r²SCAN gives hexagonal Mo3KS3 (space group P63/m, No. 176) a net magnetic moment μ of 0.00 μB per atom.

r²SCAN gives monoclinic Ca5Sr2N10 (space group C2/m, No. 12) a net magnetic moment μ of 0.00 μB per atom.

r2SCAN+U+rVV10 gives monoclinic NiMnO4H2 (space group Pm, No. 6) a net magnetic moment μ of 0.00 μB per atom.

r²SCAN gives Ca2ZnSi3 (space group Fmmm) a net magnetic moment μ of 0.00 μB per atom.

r²SCAN predicts that cubic AuLuGe (space group F-43m, No. 216) has a net magnetic moment μ of 0.00 μB per atom.

r²SCAN predicts that LiCaH3 (space group Imma) has a net magnetic moment μ of 0.00 μB per atom.

r²SCAN predicts that orthorhombic Sn3GaIn2Li3 (space group Imm2, No. 44) has a net magnetic moment μ of 0.00 μB per atom.

r²SCAN gives rhombohedral Ba2LiNaF6 (space group R-3, No. 148) a net magnetic moment μ of 0.00 μB per atom.

GGA-PBEsol predicts that Ra2CaMoO6 (space group Fm-3m) has a net magnetic moment μ of 0.00 μB per atom.

r2SCAN+rVV10 gives rhombohedral Th2Rb3Cl9 (space group R-3c, No. 167) a net magnetic moment μ of 0.00 μB per atom.

r2SCAN+rVV10 predicts that MgMnCrSe3 (space group Cm) has a net magnetic moment μ of 0.00 μB per atom.

r²SCAN predicts that ZrIr2Be2 (space group I4/mmm) has a net magnetic moment μ of 0.00 μB per atom.

r2SCANh gives cubic MoKO3 (space group Pm-3m, No. 221) a net magnetic moment μ of 0.00 μB per atom.

r²SCAN predicts that orthorhombic Pb2Pt13Gd3 (space group Imm2, No. 44) has a net magnetic moment μ of 0.39 μB per atom.

r2SCAN+D3 gives monoclinic (H3O)MgF3·6H2O (space group Pc, No. 7) a net magnetic moment μ of 0.00 μB per atom.

r²SCAN predicts that tetragonal Fe7MnC (space group I4mm, No. 107) has a net magnetic moment μ of 2.31 μB per atom.